First-principles data

r2SCAN+rVV10 predicts that a surface N atom (bonded to 2 Al, and to C of the adsorbate; 0.1 Å above the adsorbate-free surface's top heavy atom) beside intact adsorbed Mo(CO)6 on bare (10-10) face of AlN (coverage 1.08 per nm²) (remark: a bond of the surface opens) has a shortest N-Al bond distance of 1.86 Å, a longest N–Al bond of 1.88 Å and a distance from surface N to the bonded C atom of the adsorbate of 1.35 Å.